{"formula": "HfRhGe", "sg": "#62", "xc": "DFT-r2SCAN", "density [g/cm³]": 11.99, "energy above competing phases [meV/atom]": -83, "cohesive energy [eV/atom]": 6.16, "states at Fermi level [per eV per atom]": 0.64}
{"formula": "Ruddlesden-Popper K₃Ni₂F₇", "xc": "r²SCAN+U", "density [g/cm³]": 3.60, "energy above competing phases [meV/atom]": 0}
{"formula": "Li7Cr2Mn4P6", "sg": "P1", "xc": "DFT-r2SCAN", "density [g/cm³]": 3.16, "cohesive energy [eV/atom]": 3.37, "states at Fermi level [per eV per atom]": 0.27}
{"formula": "Ti₂InC", "sg": "#194", "xc": "DFT-r2SCAN", "density [g/cm³]": 6.15, "energy above competing phases [meV/atom]": -43, "cohesive energy [eV/atom]": 5.64, "states at Fermi level [per eV per atom]": 0.28, "observed": "density = 6.2 g/cm³ (theoretical density from lattice parameters)"}
{"formula": "Bi2Mn2O7", "sg": "Fd-3m", "xc": "r²SCAN+U", "density [g/cm³]": 8.13, "energy above competing phases [meV/atom]": 60}
{"formula": "NaBC₄N₄", "sg": "#227", "xc": "DFT-r2SCAN", "density [g/cm³]": 1.12, "energy above competing phases [meV/atom]": 437, "cohesive energy [eV/atom]": 5.68, "observed": "density = 1.15 g/cm³ (cubic, single crystal, calculated from X-ray cell)"}
{"formula": "K2CoVO4(OH)", "sg": "Cc", "xc": "r²SCAN+U", "density [g/cm³]": 2.90, "energy above competing phases [meV/atom]": 28}
{"formula": "Tl₂CuMnFeS₄", "sg": "#93", "xc": "r²SCAN+rVV10", "density [g/cm³]": 6.16, "energy above competing phases [meV/atom]": -8, "cohesive energy [eV/atom]": 3.91}
{"formula": "O3-NaCrO₂", "sg": "#166", "xc": "DFT-r2SCAN", "density [g/cm³]": 4.39, "cohesive energy [eV/atom]": 4.85}
{"formula": "Cs₂O", "sg": "#141", "xc": "DFT-PBEsol", "density [g/cm³]": 4.29, "observed": "Cs2O (R-3m): density = 4.65 g/cm³"}
{"formula": "MnFe₂GaO₄(OH)₄", "sg": "#4", "xc": "DFT-r2SCAN", "density [g/cm³]": 4.68, "energy above competing phases [meV/atom]": 29, "cohesive energy [eV/atom]": 4.52}
{"formula": "K2MnCl2F4", "sg": "I4/mmm", "xc": "DFT-r2SCAN", "density [g/cm³]": 2.45, "energy above competing phases [meV/atom]": 8, "cohesive energy [eV/atom]": 3.80}
{"formula": "Ba2CrTcO6", "sg": "Fm-3m", "xc": "r²SCAN+U", "density [g/cm³]": 6.82, "energy above competing phases [meV/atom]": 3, "states at Fermi level [per eV per atom]": 0.37}
{"formula": "VRuRhZn", "sg": "#216", "xc": "DFT-r2SCAN", "density [g/cm³]": 10.05, "cohesive energy [eV/atom]": 4.92, "states at Fermi level [per eV per atom]": 0.125}
{"formula": "Cu₅O₈", "sg": "#119", "xc": "DFT-r2SCAN", "density [g/cm³]": 5.45, "cohesive energy [eV/atom]": 3.67, "states at Fermi level [per eV per atom]": 0.327}
{"formula": "La₂MnPdO₆", "sg": "#148", "xc": "r²SCAN+U", "density [g/cm³]": 7.09}
{"formula": "RbMnCrF6", "sg": "F-43m", "xc": "DFT-PBE", "density [g/cm³]": 3.73, "energy above competing phases [meV/atom]": 9, "cohesive energy [eV/atom]": 4.36, "observed": "RbMnCrF6 (cubic, Fd-3m): density = 3.76 g/cm³ (pycnometry)"}
{"formula": "ordered Cs₀.₅Na₀.₅Sn", "sg": "#14", "xc": "DFT-r2SCAN", "density [g/cm³]": 3.79, "energy above competing phases [meV/atom]": 32, "cohesive energy [eV/atom]": 2.40}
{"formula": "Ni₂FeGa", "sg": "#225", "xc": "DFT-r2SCAN", "density [g/cm³]": 8.68, "cohesive energy [eV/atom]": 4.44, "states at Fermi level [per eV per atom]": 0.923}
{"formula": "Cu(OH)Cl", "sg": "#4", "xc": "r²SCAN+rVV10", "density [g/cm³]": 3.61, "energy above competing phases [meV/atom]": 39, "cohesive energy [eV/atom]": 3.54, "observed": "Cu(OH)Cl (hexagonal): density = 3.78 g/cm³"}
{"formula": "Ag₂ZnMnO₄", "sg": "#10", "xc": "DFT-r2SCAN", "density [g/cm³]": 6.93, "energy above competing phases [meV/atom]": -27, "cohesive energy [eV/atom]": 3.99}
{"formula": "Li₂SrAg₂", "sg": "#139", "xc": "DFT-r2SCAN", "density [g/cm³]": 4.54, "energy above competing phases [meV/atom]": 65, "states at Fermi level [per eV per atom]": 0.43}
{"formula": "Lu₂YZrN₄", "sg": "#123", "xc": "DFT-r2SCAN", "density [g/cm³]": 9.20, "cohesive energy [eV/atom]": 6.71, "states at Fermi level [per eV per atom]": 0.15}
{"formula": "ScCoH₆", "sg": "#225", "xc": "DFT-r2SCAN", "density [g/cm³]": 2.31, "cohesive energy [eV/atom]": 2.90}
{"formula": "Ba₆EuS₇", "sg": "#148", "xc": "DFT-PBE", "density [g/cm³]": 4.44, "energy above competing phases [meV/atom]": 19, "cohesive energy [eV/atom]": 4.59, "states at Fermi level [per eV per atom]": 0.34}
{"formula": "CdCr₂O₅", "sg": "#15", "xc": "DFT-PBE", "density [g/cm³]": 5.11, "cohesive energy [eV/atom]": 4.73, "states at Fermi level [per eV per atom]": 0.22}
{"formula": "Cr3F7", "sg": "C2/m", "xc": "r²SCAN+U", "density [g/cm³]": 3.73}
{"formula": "ScPtCu", "sg": "#129", "xc": "DFT-r2SCAN", "density [g/cm³]": 10.14, "cohesive energy [eV/atom]": 5.38, "states at Fermi level [per eV per atom]": 0.407}
{"formula": "La₂NiCrO₆", "sg": "#2", "xc": "r²SCAN+U", "density [g/cm³]": 6.85}
{"formula": "KCuF₅", "sg": "#129", "xc": "DFT-r2SCAN", "density [g/cm³]": 2.70, "energy above competing phases [meV/atom]": 93, "cohesive energy [eV/atom]": 3.11}
{"formula": "Li4WO5", "sg": "I4", "xc": "DFT-r2SCAN", "density [g/cm³]": 5.48, "energy above competing phases [meV/atom]": 30, "cohesive energy [eV/atom]": 5.21}
{"formula": "SrCoGe₂O₆", "sg": "#12", "xc": "r²SCAN+U", "density [g/cm³]": 4.96}